Within r2SCAN, FeMnNb₂RuSi (P2₁/m, monoclinic) is found to have an E_f of -0.40 eV/atom.

antiperovskite Fe3InN (Pm-3m) was studied in r2SCAN, where its largest local moment equals 2.08 μB, its μ_0M equals 1.25 T, its unsigned degree of spin polarisation at E_F equals 78 % and its min(E_non-FM) − E_FM equals 29 meV per magnetic atom.

Within r2SCAN, B₄BiCdHf₃ (P3m1, trigonal) is found to have an E_f of -0.68 eV/atom.

The (022̄1) surface plane of Cu₃Mg₂Pt (R3̄m, rhombohedral) was studied in r2SCAN, where its WF equals 4.14 eV.

Within r2SCAN+rVV10, HgIn2Se4 (I-4) is found to have a mass per unit volume of 6.20 g/cm^3, an energy above the lowest-energy combination of other phases of -22 meV per atom and an E_coh of 2.98 eV/atom. Experimentally, it has a density of 6.26 g/cm³ (tetragonal, experimental density).

HfGeSi (Cmcm) was studied in r2SCAN, where its mean atomic volume equals 17.0 Å^3/atom.

Within HSE06, ilmenite zinc metastannate is found to have a mean atomic volume of 11.4 Å^3/atom.

Zr10Ni4Pt6In6Sb3Te (P1) was studied in r2SCAN, where its mean atomic volume equals 20.7 Å^3/atom.